| Compound | Case | Theory | Remark | Result |
|---|---|---|---|---|
| nitrogen incorporated in place of oxygen in an amorphous oxide of In, Ga and Zn in the atomic ratio 2:3:1 | O site, d(O–Ga) = 1.84, 1.85 Å and d(O–In) = 2.16 Å in the pristine structure, EF = E_CBM, chemical potentials from ½N2 and ½O2 | r2SCAN | a learned potential made the glass; not checked against measurements, and a related check on crystals missed; one site in one model | formation energy in charge state -1 3.88 eV |
| amorphous Ga2O3 | O vacancy (charge +1; the missing O was bonded to 3 Ga; nearest metals Ga at 1.7 Å, Ga at 1.8 Å, Ga at 2.1 Å, Ga at 3.1 Å and Ga at 3.1 Å) | HSE06 on r2SCAN geometries | not checked against measurements; a learned potential made the glass; this form is never the stable one in HSE06 | rms EPR linewidth ΔB_rms (whole pattern, In, Ga and H hyperfine structure) 100.8 mT; standard deviation of the full EPR spectrum due to In, Ga and H hyperfine splittings excluding the largest-contributing nucleus 13.4 mT; spin delocalization (participation ratio, fraction of the ~180-atom cell) 0.030 |
| gaseous P(OMe)2 | name: dimethoxophosphorus | ωB97M-V//ωB97X-D3(BJ) | - | P 3p AO contribution to the excess-electron MO (optimized anion) 87 %; O 2p AO contribution to the excess-electron MO (optimized anion) 6 %; root-mean-square radius of the excess electron's orbital at the optimized anion geometry 1.8 Å |
| adsorbate-free W (110) facet | surface W atom (bonded to 10 W, and to 3 O of the adsorbate; 0.1 Å below the adsorbate-free surface's top heavy atom) beside intact adsorbed RuO4, θ = 0.88 nm⁻² | r2SCAN on r2SCAN+rVV10 geometries | partly dissociated, with a bond stretched by over 18%; at best metastable, as a reacted form is lower | ground-state Bader charge of W 0.71 e; net Bader charge of the core-ionized tungsten atom, core-hole charge included 0.17 e |